Calculated properties

amorphous indium gallium zinc oxide with an atomic ratio of In:Ga:Zn = 2:1:2, O atom (bonded to 1 In and 3 Zn at 1.92 to 2.07 Å), quenched sample no. 1, free of defects | r²SCAN (remark: such values missed their lab check; a learned potential made the glass; the sign means little, as η is near 1) | ¹⁷O quadrupole coupling C_Q (eQV_zz/h) -1.50 MHz | quadrupole asymmetry parameter η 0.91